DFT results

Compound & Symmetry & Theory & Result \\
\hline
Cs$_2$NpTa$_3$O$_{12}$ & #166 & r²SCAN+SOC & hole-band spin splitting 0.00 meV; valence-band spin-splitting constant 0.00 eV Å; conduction-electron spin splitting 0.00 meV; linear spin-splitting coefficient of the conduction band 0.00 eV Å \\
Cs2SrBr2Cl2 & I4/mmm & r²SCAN+SOC & hole-band spin splitting 0.00 meV; valence-band spin-splitting constant 0.00 eV Å; conduction-electron spin splitting 0.00 meV; linear spin-splitting coefficient of the conduction band 0.00 eV Å \\
LaAgW2O8 & C2/m & r²SCAN+SOC & hole-band spin splitting 0.00 meV; valence-band spin-splitting constant 0.00 eV Å; conduction-electron spin splitting 0.00 meV; linear spin-splitting coefficient of the conduction band 0.00 eV Å \\
KPt$_2$Te$_3$ & #166 & r²SCAN+SOC & hole-band spin splitting 0.00 meV; valence-band spin-splitting constant 0.00 eV Å; conduction-electron spin splitting 0.00 meV; linear spin-splitting coefficient of the conduction band 0.00 eV Å \\
ordered NaI$_{0.8}$Cl$_{0.2}$ & #139 & r²SCAN+SOC & hole-band spin splitting 0.00 meV; valence-band spin-splitting constant 0.00 eV Å; conduction-electron spin splitting 0.00 meV; linear spin-splitting coefficient of the conduction band 0.00 eV Å \\
CsNaTiSe$_3$ & #63 & r²SCAN+SOC & hole-band spin splitting 0.00 meV; valence-band spin-splitting constant 0.00 eV Å; conduction-electron spin splitting 0.00 meV; linear spin-splitting coefficient of the conduction band 0.00 eV Å \\
SrZn$_2$AsN & #63 & r²SCAN+SOC & hole-band spin splitting 0.00 meV; valence-band spin-splitting constant 0.00 eV Å; conduction-electron spin splitting 0.00 meV; linear spin-splitting coefficient of the conduction band 0.00 eV Å \\
HfTaO$_3$N & #4 & r²SCAN+SOC & hole-band spin splitting 50 meV; conduction-electron spin splitting 11 meV; linear spin-splitting coefficient of the conduction band 0.16 eV Å \\
Tl$_2$Ag$_2$ZrS$_4$ & #12 & r²SCAN+SOC & hole-band spin splitting 0.00 meV; valence-band spin-splitting constant 0.00 eV Å; conduction-electron spin splitting 0.00 meV; linear spin-splitting coefficient of the conduction band 0.00 eV Å \\
Ba4CaTe5 & R-3m & r²SCAN+SOC & hole-band spin splitting 0.00 meV; valence-band spin-splitting constant 0.00 eV Å; conduction-electron spin splitting 0.00 meV; linear spin-splitting coefficient of the conduction band 0.00 eV Å \\
Cs2NaZrOF5 & I4mm & r²SCAN+SOC & hole-band spin splitting 0.00 meV; conduction-electron spin splitting 0.00 meV \\
Ga3HfBr7 & Cm & r²SCAN+SOC & hole-band spin splitting 19 meV; conduction-electron spin splitting 80 meV \\